CNVZr [R3m, no. 160] was studied in r2SCAN meta-GGA, where its density ρ equals 6.555 g/cc, its average nearest-neighbor distance equals 2.162 Å, its a-axis length equals 3.119 Å and its ⟨d⟩ from the Zr site to its 6 NNs equals 2.265 Å. Within r2SCAN meta-GGA, the Fe-Pt-Ni compound Fe<sub>2</sub>Pt<sub>2</sub>Ni<sub>3</sub> [Cmmm, no. 65] is found to have a density ρ of 12.73 g/cc, an average nearest-neighbor distance of 2.449 Å, an a-axis length of 3.861 Å, a lattice parameter b of 17.51 Å, a unit cell dimension c of 2.617 Å and a ⟨d⟩ from the Fe site to its 11 NNs of 2.596 Å. the Os-Co-Ga compound OsCo<sub>5</sub>Ga<sub>6</sub> [Immm, no. 71] was studied in r2SCAN meta-GGA, where its density ρ equals 10.44 g/cc, its average nearest-neighbor distance equals 2.452 Å, its a-axis length equals 4.073 Å, its lattice parameter b equals 5.777 Å, its unit cell dimension c equals 12.21 Å and its ⟨d⟩ from the Os site to its 8 NNs equals 2.537 Å. Within HSE06 hybrid DFT, aluminum arsenate (AlAsO<sub>4</sub>) [P2<sub>1</sub>, no. 4] is found to have a density ρ of 2.959 g/cc and an average nearest-neighbor distance of 1.672 Å. In the lab, AlAsO4 (alarsite, P3121) shows a density of 3.32 g/cm³. MgPd5In2 [I4/mmm] was studied in r2SCAN meta-GGA, where its density ρ equals 9.973 g/cc, its average nearest-neighbor distance equals 2.743 Å, its a-axis length equals 4.677 Å, its unit cell dimension c equals 11.96 Å and its ⟨d⟩ from the In site to its 12 NNs equals 2.903 Å. Ca<sub>2</sub>Fe<sub>2</sub>Ga<sub>2</sub>C (calcium iron gallium carbide) [C2/m, no. 12] was studied in DFT (PBEsol), where its density ρ equals 4.897 g/cc, its average nearest-neighbor distance equals 2.177 Å, its a-axis length equals 10.72 Å, its lattice parameter b equals 4.001 Å, its unit cell dimension c equals 7.099 Å and its ⟨d⟩ from the Ga site to its 3 NNs equals 2.361 Å. Within HSE06 hybrid DFT, ScGa2YN4 [Pmm2] is found to have a density ρ of 4.989 g/cc, an average nearest-neighbor distance of 2.036 Å, an a-axis length of 3.393 Å, a lattice parameter b of 6.812 Å, a unit cell dimension c of 4.743 Å and a ⟨d⟩ from the Y site to its 4 NNs of 2.215 Å. Within DFT (PBEsol), Ag<sub>2</sub>MnSSe<sub>3</sub>Si [Cm, no. 8] is found to have a density ρ of 5.127 g/cc, an average nearest-neighbor distance of 2.317 Å, an a-axis length of 7.864 Å, a lattice parameter b of 7.953 Å, a unit cell dimension c of 7.069 Å and an angle β between the conventional lattice vectors a and c of 123.7 degrees. Na<sub>2</sub>Li<sub>4</sub>UO<sub>6</sub> (sodium lithium uranium oxide) [P-3m1, no. 164] was studied in HSE06 hybrid DFT, where its density ρ equals 3.934 g/cc, its average nearest-neighbor distance equals 2.110 Å, its a-axis length equals 5.998 Å, its unit cell dimension c equals 5.524 Å and its ⟨d⟩ from the Na site to its 3 NNs equals 2.220 Å. Within r2SCAN meta-GGA, the Mn-Pt-Zn compound MnPt<sub>2</sub>Zn [R-3m, no. 166] is found to have a density ρ of 14.52 g/cc, an average nearest-neighbor distance of 2.663 Å, an a-axis length of 4.351 Å, a unit cell dimension c of 10.68 Å and a ⟨d⟩ from the Pt site to its 8 NNs of 2.666 Å. Within r2SCAN meta-GGA, the Nb-Co-Al compound Nb<sub>3</sub>Co<sub>2</sub>Al<sub>3</sub> [P-62m, no. 189] is found to have a density ρ of 6.444 g/cc, an average nearest-neighbor distance of 2.606 Å, an a-axis length of 6.846 Å, a unit cell dimension c of 3.032 Å and a ⟨d⟩ from the Nb site to its 12 NNs of 2.794 Å. cadmium diarsenide (CdAs<sub>2</sub>) [Pna2<sub>1</sub>, no. 33] was studied in HSE06 hybrid DFT, where its density ρ equals 5.272 g/cc, its average nearest-neighbor distance equals 2.483 Å, its a-axis length equals 10.38 Å, its lattice parameter b equals 5.704 Å, its unit cell dimension c equals 5.579 Å and its ⟨d⟩ from the Cd site to its 4 NNs equals 2.678 Å. Experimentally, CdAs2 (tetragonal, I4122) has a density of 5.64 g/cm³. Within r2SCAN meta-GGA, the Ta-Zn-Pd compound TaZnPd<sub>6</sub> [P-6m2, no. 187] is found to have a density ρ of 12.33 g/cc, an average nearest-neighbor distance of 2.728 Å, an a-axis length of 5.573 Å, a unit cell dimension c of 4.429 Å and a ⟨d⟩ from the Zn site to its 12 NNs of 2.756 Å. CuBC4N4 [P-43m] (+1% biaxial strain in the (110) plane) was studied in HSE06 hybrid DFT, where its density ρ equals 1.829 g/cc, its average nearest-neighbor distance equals 1.278 Å, its shortest C–neighbor distance in the first coordination shell equals 1.152 Å, its distance from C to its farthest first-shell neighbor equals 1.152 Å and its perpendicular strain ε<sub>⊥</sub> along the (110) normal equals -1.385 %. As measured, unstrained CuBC4N4 (P-43m) has a density of 1.849 g/cm³ (from X-ray cell). C<sub>3</sub>SbTi<sub>4</sub> [R-3m, no. 166] was studied in r2SCAN meta-GGA, where its density ρ equals 5.738 g/cc, its average nearest-neighbor distance equals 2.222 Å, its a-axis length equals 3.151 Å, its unit cell dimension c equals 35.27 Å and its ⟨d⟩ from the Sb site to its 12 NNs equals 3.058 Å. C<sub>4</sub>GeHf<sub>4</sub>Sn [I-4, no. 82] was studied in r2SCAN meta-GGA, where its density ρ equals 8.951 g/cc, its average nearest-neighbor distance equals 2.202 Å, its a-axis length equals 8.233 Å, its unit cell dimension c equals 5.219 Å and its ⟨d⟩ from the Hf site to its 3 NNs equals 2.168 Å. Within DFT (PBEsol), zirconium ditelluride (ZrTe<sub>2</sub>) [I-42d, no. 122] is found to have a density ρ of 5.226 g/cc, an average nearest-neighbor distance of 2.743 Å, an a-axis length of 6.196 Å, a unit cell dimension c of 11.47 Å and a ⟨d⟩ from the Zr site to its 4 NNs of 2.743 Å. Measurements on ZrTe2 (P-3m1) find a density of 6.38 g/cm³. Within DFT (PBEsol), the W-Fe-Pt compound WFePt<sub>6</sub> [P4/mmm, no. 123] is found to have a density ρ of 19.90 g/cc, an average nearest-neighbor distance of 2.737 Å, an a-axis length of 5.506 Å, a unit cell dimension c of 3.881 Å and a ⟨d⟩ from the Pt site to its 12 NNs of 2.750 Å. KGeP [R3m] was studied in r2SCAN meta-GGA, where its density ρ equals 3.132 g/cc, its average nearest-neighbor distance equals 2.718 Å, its a-axis length equals 3.734 Å, its unit cell dimension c equals 18.80 Å and its ⟨d⟩ from the K site to its 14 NNs equals 3.565 Å. LaO<sub>7</sub>Si<sub>2</sub>Y [C2/c, no. 15] (33% unlike-species pairs, C2 ordering) was studied in HSE06 hybrid DFT, where its density ρ equals 4.318 g/cc, its average nearest-neighbor distance equals 1.750 Å, its a-axis length equals 10.58 Å, its lattice parameter b equals 9.315 Å, its unit cell dimension c equals 7.055 Å and its angle β between the conventional lattice vectors a and c equals 118.8 degrees. Within r2SCAN meta-GGA, Sc2Ru4GaSn [P4/mmm] is found to have a density ρ of 9.075 g/cc, an average nearest-neighbor distance of 2.710 Å, an a-axis length of 4.458 Å, a unit cell dimension c of 6.286 Å and a ⟨d⟩ from the Sn site to its 8 NNs of 2.762 Å. Within r2SCAN+D3(BJ), mercurous fluoride (HgF) [F-43m, no. 216] is found to have a density ρ of 8.521 g/cc, an average nearest-neighbor distance of 2.404 Å, an a-axis length of 5.552 Å and a smallest separation between any mercury atom and another atom of 2.404 Å. As measured, HgF (I4/mmm) has a density of 8.73 g/cm³ (288 K). the Sc-Cu-Ga-Sn compound Sc<sub>6</sub>Cu<sub>2</sub>Ga<sub>3</sub>Sn [I4mm, no. 107] was studied in r2SCAN meta-GGA, where its density ρ equals 5.337 g/cc, its average nearest-neighbor distance equals 2.860 Å, its a-axis length equals 4.611 Å, its unit cell dimension c equals 21.21 Å and its ⟨d⟩ from the Cu site to its 8 NNs equals 2.801 Å. Mo<sub>2</sub>Hf<sub>2</sub>C<sub>3</sub> (molybdenum hafnium carbide) [R3m, no. 160] was studied in r2SCAN meta-GGA, where its density ρ equals 10.94 g/cc, its average nearest-neighbor distance equals 2.181 Å, its a-axis length equals 3.211 Å, its unit cell dimension c equals 29.84 Å and its average Mo-site bond length (first coordination sphere) equals 2.177 Å. Within r2SCAN meta-GGA, the Sr-Zn-Sn compound SrZnSn<sub>2</sub> [Cmcm, no. 63] is found to have a density ρ of 5.911 g/cc, an average nearest-neighbor distance of 2.891 Å, an a-axis length of 4.816 Å, a lattice parameter b of 19.22 Å, a unit cell dimension c of 4.741 Å and a ⟨d⟩ from the Zn site to its 5 NNs of 2.747 Å. AgSn<sub>2</sub>Se<sub>3</sub> (silver tin selenide) [C2/m, no. 12] (C2/m configuration) was studied in r2SCAN meta-GGA, where its density ρ equals 6.595 g/cc, its average nearest-neighbor distance equals 2.873 Å, its a-axis length equals 7.100 Å, its lattice parameter b equals 12.36 Å, its unit cell dimension c equals 7.084 Å and its angle β between the conventional lattice vectors a and c equals 109.4 degrees. Within DFT (PBEsol), LuScS<sub>2</sub> (lutetium scandium sulfide) [P-3m1, no. 164] is found to have a density ρ of 6.543 g/cc, an average nearest-neighbor distance of 2.587 Å, an a-axis length of 3.639 Å, a unit cell dimension c of 25.15 Å and a ⟨d⟩ from the S site to its 6 NNs of 2.626 Å. Within r2SCAN meta-GGA, Mg<sub>8</sub>SSe<sub>7</sub> [P3m1, no. 156] is found to have a density ρ of 3.145 g/cc, an average nearest-neighbor distance of 2.544 Å, an a-axis length of 4.191 Å, a unit cell dimension c of 27.05 Å and a ⟨d⟩ from the Mg site to its 4 NNs of 2.557 Å. Within r2SCAN meta-GGA, Be<sub>3</sub>S<sub>5</sub>Se<sub>2</sub>Zn<sub>4</sub> [R3m, no. 160] is found to have a density ρ of 3.959 g/cc, an average nearest-neighbor distance of 2.227 Å, an a-axis length of 3.709 Å, a unit cell dimension c of 64.07 Å and a ⟨d⟩ from the Be site to its 4 NNs of 2.228 Å. Within r2SCAN meta-GGA, MoPd<sub>5</sub>Te (molybdenum palladium telluride) [P4/mmm, no. 123] is found to have a density ρ of 10.39 g/cc, an average nearest-neighbor distance of 2.761 Å, an a-axis length of 3.900 Å, a unit cell dimension c of 7.937 Å and a ⟨d⟩ from the Mo site to its 12 NNs of 2.754 Å. Within r2SCAN meta-GGA, the Cu-Cd-Sn compound Cu<sub>2</sub>Cd<sub>3</sub>Sn [Cmmm, no. 65] is found to have a density ρ of 8.639 g/cc, an average nearest-neighbor distance of 2.829 Å, an a-axis length of 4.199 Å, a lattice parameter b of 12.79 Å, a unit cell dimension c of 4.174 Å and a ⟨d⟩ from the Cd site to its 12 NNs of 2.980 Å. FeTe<sub>5</sub> (iron telluride) [Cmmm, no. 65] was studied in DFT (PBEsol), where its density ρ equals 6.979 g/cc, its average nearest-neighbor distance equals 2.788 Å, its a-axis length equals 3.859 Å, its lattice parameter b equals 14.50 Å, its unit cell dimension c equals 5.901 Å and its ⟨d⟩ from the Fe site to its 6 NNs equals 2.700 Å.